{"compound": "α-cristobalite SiO2(101) with 4.9 single silanols per nm²", "system": "band of the symmetric C-H stretch of CH3 bonded to C (6 modes per cell) at the reacting site after the step O-H* + Hf(OiPr)4 → O-Hf(OiPr)3* + iPrOH, 1.6 nm² cell", "method": "DFT-PBEsol", "remark": "not checked against measurements; another conformer than in r2SCAN+rVV10; the product may have lower forms", "out-of-plane IR intensity per cell [km/mol]": 17}
{"compound": "β-Si3N4(0001) with 6.0 NH2/nm² and 6.0 NH/nm²", "system": "band of the Mo-C stretch of C bonded to Mo and O (mixed with the torsion of NH2 bonded to Si; the lower in wavenumber of 2 such; one mode per cell) at the reacting site after the step Mo(CO)6 → Mo(CO)5* + CO, 1.5 nm² cell", "method": "rev-vdW-DF2", "remark": "not checked against measurements; the product may have lower forms; less sure, as it couples to atoms that were held", "out-of-plane IR intensity per cell [km/mol]": 1.4}
{"compound": "(NH2 + H)/Si(100)-(2×1) with one pair on every dimer and all pairs oriented alike along the row", "system": "band of the antisymmetric N-H stretch of NH2 bonded to Si (2 modes per cell) at the reacting site before the step N-H* + Hf(NEtMe)4 → N-Hf(NEtMe)3* + HNEtMe, 1.2 nm² cell", "method": "DFT-PBEsol", "remark": "not checked against measurements", "out-of-plane IR intensity per cell [km/mol]": 1.6}
{"compound": "amorphous InGaZnO4 with 6.9 OH per nm²", "system": "band of the O-H stretch of weakly hydrogen-bonded OH bonded to Ga (one mode per cell) at the reacting site before the step O-H* + SiMe3(NMe2) → O-SiMe3* + HNMe2, 1.2 nm² cell", "method": "rev-vdW-DF2", "remark": "not checked against measurements; one small patch, and a learned potential made the glass", "out-of-plane IR intensity per cell [km/mol]": 5.6}